crystal	symmetry	case	functional	remark	result
Mo-Pt-Cu compound MoPt2Cu	P4/mmm	-	HSE06	without LO-TO splitting	ω_max(Γ) 244 cm⁻¹
ZnScSe2 (zinc scandium selenide)	P4/mmm	lattice fixed to that of MgScSe2	HSE06	-	theoretical energy gap 0.00 eV